DFT results

trigonal WReS$_{3}$Te [#156]
functional: rVV10
ΔH$_{f}$: -0.45 eV/atom

rhombohedral Cd$_{2}$BiSbO$_{6}$ [#148]
functional: HSE
ΔH$_{f}$: -1.21 eV/atom

Cu2AuIn2 [P3m1]
functional: PET-OMat-S (machine-learned potential)
ΔH$_{f}$: -0.07 eV/atom

tetragonal Li$_{2}$BaAsP [#107]
functional: GGA-PBEsol
ΔH$_{f}$: -0.86 eV/atom

tetragonal Na$_{5}$PS [#123]
functional: rSCAN
ΔH$_{f}$: -0.76 eV/atom

AgCu2Sn2 [P-6m2]
functional: PET-MAD-S 1.6 (machine-learned potential)
ΔH$_{f}$: 0.25 eV/atom

orthorhombic ordered ZnS$_{0.5}$Se$_{0.5}$ [#31]
functional: r²SCAN
ΔH$_{f}$: -0.91 eV/atom

monoclinic AgSbTe [#12]
functional: SG4
ΔH$_{f}$: 0.00 eV/atom

trigonal Si$_{2}$GeSSe$_{5}$ [#156]
functional: rVV10
ΔH$_{f}$: -0.21 eV/atom

tetragonal Li$_{2}$MgSnSe$_{4}$ [#82]
functional: PET-OMAD-S (machine-learned potential)
ΔH$_{f}$: -0.92 eV/atom

monoclinic ZrWVN$_{2}$ [#9]
functional: LDA
remark: doubtful: it includes the strain energy of another functional's geometry
ΔH$_{f}$: -1.19 eV/atom

tetragonal BaSrW$_{2}$O$_{8}$ [#119]
functional: GGA-PBEsol
ΔH$_{f}$: -2.66 eV/atom

ZrAuBr6 [P-1]
functional: rVV10
ΔH$_{f}$: -1.14 eV/atom

trigonal TaZr$_{3}$Ti$_{2}$N$_{6}$ [#164]
functional: r2SCAN+SOC
ΔH$_{f}$: -1.76 eV/atom

Ba2CaPbS4 [P2/m]
functional: r²SCAN
ΔH$_{f}$: -1.98 eV/atom

tetragonal Ti$_{2}$AlSb$_{3}$ [#115]
functional: rSCAN
ΔH$_{f}$: -0.42 eV/atom

orthorhombic Mg$_{4}$ZnS$_{4}$Te [#44]
functional: PET-MAD-S 1.6 (machine-learned potential)
ΔH$_{f}$: -1.39 eV/atom

SnSi8C [R3m]
functional: rev-vdW-DF2
remark: doubtful: it includes the strain energy of another functional's geometry
ΔH$_{f}$: 0.28 eV/atom

cubic MgZr$_{3}$C [#221]
functional: r²SCAN
ΔH$_{f}$: -0.44 eV/atom

trigonal RbLiTeCl$_{6}$ [#149]
functional: WC
ΔH$_{f}$: -1.27 eV/atom

tetragonal Fr$_{5}$HF$_{4}$ [#87]
functional: r²SCAN
ΔH$_{f}$: -2.25 eV/atom

trigonal TiMoCN [#157]
functional: AM05
remark: doubtful: it includes the strain energy of another functional's geometry
ΔH$_{f}$: -0.54 eV/atom

tetragonal Mo$_{2}$PtRh [#139]
functional: r2SCAN+rVV10
ΔH$_{f}$: -0.26 eV/atom

trigonal LaCu$_{2}$P$_{2}$ [#164]
functional: PET-MAD-S 1.6 (machine-learned potential)
ΔH$_{f}$: -0.81 eV/atom

half-Heusler HfCoBi [#216]
functional: GGA-PBEsol
ΔH$_{f}$: -0.42 eV/atom

tetragonal La$_{2}$Rh$_{4}$NiPdB$_{2}$ [#139]
functional: MACE-MPA-0 (machine-learned potential)
ΔH$_{f}$: -0.67 eV/atom

orthorhombic Ga$_{3}$BNAs$_{3}$ [#38]
functional: PET-OMAD-S (machine-learned potential)
ΔH$_{f}$: -0.16 eV/atom

rhombohedral In$_{5}$Ga$_{2}$Sb$_{7}$ [#160]
functional: GGA-PBEsol
ΔH$_{f}$: -0.07 eV/atom

tetragonal LaAu$_{2}$Si$_{2}$ [#139]
functional: PET-OMat-S (machine-learned potential)
ΔH$_{f}$: -0.59 eV/atom

cubic TiIrMgAl [#216]
functional: rVV10
ΔH$_{f}$: -0.61 eV/atom

rhombohedral ScNbP$_{2}$ [#160]
functional: optPBE-vdW
ΔH$_{f}$: -1.23 eV/atom

tetragonal Ti$_{2}$HfBi [#123]
functional: LDA
ΔH$_{f}$: -0.18 eV/atom